Simulation summary

monoclinic La₅Zn₂Ga₅ (space group C2/m) by DFT-r2SCAN => absorption of a small sphere in water (400 to 700 nm) 18 μm²/μm³, absorption of a small sphere in water (700 to 1350 nm) 5.9 μm²/μm³